DFT results

Q: What does DFT (r2SCAN) give for FeCrGe (P4/nmm) (without spin polarization)?
A: The formation energy per atom is 0.38 eV/atom.

Q: What does DFT (r2SCAN) give for AlWCa2 (Imma)?
A: The formation energy per atom is -0.07 eV/atom.

Task: estimate the DFT (r2SCAN) result for CuLu3O5 (P63/mcm).
Answer: formation energy per atom -3.01 eV/atom

Q: What does hybrid DFT (HSE06) give for La5P3Te (Cm)?
A: The formation energy per atom is -1.61 eV/atom.

Q: What does DFT (r2SCAN) give for PtNiFe6 (Fm-3m)?
A: The formation energy per atom is -0.05 eV/atom.

Q: What does DFT (r2SCAN) give for Co2CaB2N (I4/mmm)?
A: The formation energy per atom is -0.61 eV/atom.

Q: What does r2SCAN+rVV10 give for MnCrAsF (Pmmn)?
A: The formation energy per atom is -1.24 eV/atom.

Q: What does DFT (r2SCAN) give for Ni4Co5MgY2 (Cm)?
A: The formation energy per atom is -0.17 eV/atom.

Q: What does r2SCAN+rVV10 give for SnSe7 (C2)?
A: The formation energy per atom is -0.05 eV/atom.

Task: estimate the r2SCAN+rVV10 result for VAs (P63/mmc).
Answer: formation energy per atom -0.67 eV/atom

Q: What does DFT (r2SCAN) give for Ga5Ge2Bi (Pm)?
A: The formation energy per atom is 0.06 eV/atom.

Q: What does r2SCAN+rVV10 give for Mg3Y2P4 (P-3m1)?
A: The formation energy per atom is -1.19 eV/atom.